First-principles data

Calculations on hexagonal GaO3Y (space group #185) with r²SCAN yield a mean phonon frequency (Y) of 204 cm-1, a mean phonon frequency (Ga) of 227 cm-1 and a mean phonon frequency (O) of 437 cm-1. Calculations on tantalum dioxide (space group #61) with r²SCAN yield a mean phonon frequency (Ta) of 171 cm-1 and a mean phonon frequency (O) of 457 cm-1.